Computed values

Calculations on the (100) surface of ZrAl2Si (I4/mmm) (3.8 Å film) with PET-OMat-S (machine-learned potential) yield a specific surface energy of 1.55 J m-2. With SevenNet-0 (machine-learned potential), we obtain for Pd₆AlSn₂(101̄0) (P6̄2m) (18.2 Å thick film) a specific surface energy of 1.03 J m-2.